Calculated properties

## hexagonal InVSe$_2$ (space group #187)
DFT (PBEsol) results
C$_{13}$: 17.28 GPa
C$_{33}$: 113.8 GPa
C$_{44}$: 11.78 GPa
Poisson's ratio (Voigt–Reuss–Hill average): 0.296
speed of sound (longitudinal, polycrystalline): 3.795 km/s
polycrystalline transverse sound velocity: 2.042 km/s